Computed values

[r²SCAN] TiGeO4 (space group No. 65), with the lattice vectors of ZrGeO4: hole mass (harmonic mean over directions) = 1.813 m_e
[r²SCAN] Sc3AlO6 (space group No. 146), at 9 GPa (remark: doubtful): hole mass (harmonic mean over directions) = 1.329 m_e
[LDA] tetragonal CsAuBr3 perovskite: hole mass (harmonic mean over directions) = 0.188 m_e
[WC] LaYSi2O7 (space group No. 12), C2 ordering, 67% unlike pairs: hole mass (harmonic mean over directions) = 2.453 m_e
[GGA-PBEsol] LiBiO3 (space group No. 161): hole mass (harmonic mean over directions) = 1.956 m_e, shear modulus (Hill average) = 66.57 GPa, Young's modulus (Hill average) = 162.5 GPa, elastic constant C11 = 177.7 GPa, elastic constant C12 = 47.34 GPa
[LMBJ] CsKPdSi2 (space group P-6m2) (remark: doubtful): hole mass (harmonic mean over directions) = 0.723 m_e
[TASK] RbLiCuP (space group No. 11) (remark: doubtful): hole mass (harmonic mean over directions) = 0.357 m_e
[r²SCAN+D3(BJ)] Ga4Al2P3As3 (space group No. 6), +1.2% strain applied along the [100] axis: hole mass (harmonic mean over directions) = 0.216 m_e
[mTASK] HgZn6S7 (space group No. 160): hole mass (harmonic mean over directions) = 0.677 m_e
[GGA-PBEsol] LiCd2GaSe3S (space group No. 1): hole mass (harmonic mean over directions) = 0.384 m_e, energy relative to the Cm order with 67% unlike pairs = 20.94 meV/atom
[r²SCAN+D3(BJ)] C8H8Br4 (space group No. 14): hole mass (harmonic mean over directions) = 1.490 m_e
[optPBE-vdW] SnWO5 (space group C2), +3% uniaxial strain along [010], other dimensions held: hole mass (harmonic mean over directions) = 3.297 m_e
[GGA-PBEsol] K2SiBr6 (space group No. 87) (remark: doubtful): hole mass (harmonic mean over directions) = 1.218 m_e
[GGA-PBEsol] CuAg3Zn2Si2S8 (space group No. 1), -2% strain applied along the [010] axis: hole mass (harmonic mean over directions) = 0.661 m_e, energy relative to the unstrained cell = 1.706 meV/atom, uniaxial stress, positive in tension = -1.346 GPa
[rVV10] CTe2 (space group No. 136) (remark: doubtful): hole mass (harmonic mean over directions) = 0.883 m_e
[GGA-PBEsol] CdP2 (space group No. 33), at 2 GPa: hole mass (harmonic mean over directions) = 0.526 m_e
[r²SCAN] Pd2GeS6 (space group No. 12): hole mass (harmonic mean over directions) = 1.113 m_e
[TASK] NiPt3O8 (space group No. 164), +0.75% biaxial strain parallel to (0001): hole mass (harmonic mean over directions) = 2.407 m_e
[r²SCAN] BaCuPSe4 (space group No. 82): hole mass (harmonic mean over directions) = 0.846 m_e, shear modulus (Hill average) = 10.26 GPa, Young's modulus (Hill average) = 27.54 GPa, elastic constant C11 = 53.95 GPa, elastic constant C12 = 23.03 GPa
[GGA-PBEsol] InGa6As5P2 (space group Imm2): hole mass (harmonic mean over directions) = 0.093 m_e
[r²SCAN] Cs2AlInC4O12 (space group No. 2), with the lattice vectors of Cs2AlGaC4O12 (remark: doubtful): hole mass (harmonic mean over directions) = 3.842 m_e
[r²SCAN] C6H7N3O3 (space group P21/c), +1.6% biaxial strain in the (001) plane: hole mass (harmonic mean over directions) = 5.450 m_e
[r²SCAN+D3(BJ)-ATM] C6H2B2F2Se4 (space group P-1) (remark: doubtful): hole mass (harmonic mean over directions) = 1.915 m_e
[rVV10] C4H9N5 (space group No. 15), -1.5% biaxial strain parallel to (001) (remark: doubtful): hole mass (harmonic mean over directions) = 3.746 m_e